{"compound": "low quartz (silicon(IV) oxide)", "system": "Ge-for-Si substitution complexed with a S-for-O substitution, charge -1, spin 1/2, about C1 symmetry, nucleus: O with 2 Si at 1.60 to 1.62 Å, 4.24 Å from the atom with the most spin", "method": "r2SCAN on HSE06 geometries", "remark": "a lower, rearranged state exists", "e²qQ/h for ¹⁷O [MHz]": -4.78, "net unpaired spin inside the atomic Voronoi polyhedron [electrons]": 0.008}
{"compound": "bare monoclinic-phase HfO₂ (-111) substrate", "system": "surface Hf atom (bonded to 6 O, and to Cl of the adsorbate; 1.1 Å below the adsorbate-free surface's top heavy atom; one of 2 alike) beside intact adsorbed TaCl5, surface coverage 0.76 nm⁻²", "method": "PBEsol ΔSCF on r2SCAN+rVV10 geometries", "remark": "its lab check passed, but had no case like this; its calibration, in a metal, may not carry over; less sure for a transition metal in a compound", "Hf 4f7/2 binding energy (referenced to the vacuum level of the adsorbate-free surface, calibrated to one measured line) [eV]": 21.33}